First-principles data

GdBGeO5 [P3_1] by PBE+U → magnetic moment 0.9 μB/atom
hcp Co [P6_3/mmc] by MS2 → magnetic moment 1.7 μB/atom [experiment: saturation moment per atom = 1.7 μB (hcp)]
VNb2TaS8 [Cmmm] by DFT-r2SCAN → magnetic moment 0.2 μB/atom
VMoSe5 [Pm], under 2.5 GPa pressure by DFT-PBE → magnetic moment 0.2 μB/atom
CdMnSeTe [Cm] by DFT-HSE06 → magnetic moment 0.0 μB/atom
RuCoZnSi [F-43m], under 6 GPa pressure by PW91 → magnetic moment 0.3 μB/atom
Cr2S3 [R-3], in the unit cell of Cr2Se3 by DFT-PBEsol → magnetic moment 1.2 μB/atom
stannite-type Cu2FeSnSe4 by HSE03 → magnetic moment 0.0 μB/atom
TaVSe5 [Pm] by DFT-PBEsol → magnetic moment 0.1 μB/atom
CrPbO4 [Cmmm], (001) biaxial strain, ε = +0.5% by DFT-PBEsol → magnetic moment 0.3 μB/atom
Sr2V4O9F2 [C2/m] by PBE+U → magnetic moment 0.0 μB/atom
Fe3Ni5 [Pmm2], +1% biaxial strain in the (001) plane by DFT-r2SCAN → magnetic moment 1.5 μB/atom
MnCoNi6 [P4/mmm], -3% [110] uniaxial strain, lateral dimensions fixed by DFT-PBEsol → magnetic moment 1.1 μB/atom
CrGaF5 [Immm], (010) biaxial strain, ε = +1.5% by DFT-PBEsol → magnetic moment 0.6 μB/atom
CrSBr, sheet, -2.4% uniaxial strain in its plane, at right angles to a shortest lattice vector by MS2 → magnetic moment 1.0 μB/atom
Mn3Ru3In2C2 [P-4m2] by RPBE → magnetic moment 0.6 μB/atom
HFeO2 [Pmn2_1] by DFT (LDA) → magnetic moment 0.2 μB/atom
CoPtNi2 [Pmmm] by DFT-PBEsol → magnetic moment 0.9 μB/atom
Na2Cu2TeO6 [C2/m] by revPBE+D3(BJ) → magnetic moment 0.0 μB/atom
MnFeCo3Ni3 [P-4m2] by DFT (LDA) → magnetic moment 1.3 μB/atom
Pb2HfRuO6 [I4/m], (110) biaxial strain, ε = +2.4% by HSE03 → magnetic moment 0.2 μB/atom
L12-ordered Fe3Pt, under 6 GPa pressure by DFT-r2SCAN → magnetic moment 2.3 μB/atom [experiment: Fe3Pt (Cu3Au type, Pm-3m) at ambient pressure: saturation moment per atom = 2.24 μB (0 K, ordered state)]
NaCoO2 [Pmmn] by vdW-DF-cx → magnetic moment 0.5 μB/atom
Sn2ZrMo2S10 [P-3m1] by DFT (LDA) → magnetic moment 0.0 μB/atom
La2ZnMo3O10 [I-4m2] by TPSS → magnetic moment 0.1 μB/atom
YVO3 [Imma] by r2SCAN+rVV10 → magnetic moment 0.4 μB/atom
Cs4RhPtF12 [P-3m1] by HSE06+D3(BJ) → magnetic moment 0.1 μB/atom
AgCrTe2 [R3m], (0001) biaxial strain, ε = +1% by LDA (VWN) → magnetic moment 0.8 μB/atom
BiFeO3 [R3c] by rSCAN (remark: not the ground state) → magnetic moment 0.9 μB/atom [experiment: BiFeO3 (perovskite): saturation moment per atom = 0.01 μB (in a saturating field, 5 K, weak ferromagnetism of canted antiferromagnet, epitaxial film, SQUID magnetometry)]
Fe2Co3Ni3 [Pmc2_1], applied [001]–[010] shear of +3.6% by DFT-PBEsol → magnetic moment 1.5 μB/atom
Cs4MnCu3F12 [Im-3m] by PBE+U → magnetic moment 0.1 μB/atom
cubic CaRuO3 [Pm-3m] by DFT-PBEsol → magnetic moment 0.3 μB/atom